Simulation summary

According to PBEsol, Ba6Al2Sb4SO17 in C2/m has a D(E) averaged from about 0.4 eV below to about 0.4 eV above E_F of 0.068 states/eV per atom.

According to HISS, a sheet of In8Te2Se3S3 in Cm (2 layers) (remark: doubtful) has an E_vac − E_CBM of 4.05 eV.

At the PBEsol level, a neutral N interstitial in YNb2Fe2 in I4/mmm (25-atom cell, from the pure elements) shows an energy of formation of -1.69 eV.

At the HSE06 level, trigonal Ru₉Ir₇ in P3m1, #156 shows an E_form of 0.00 eV/atom.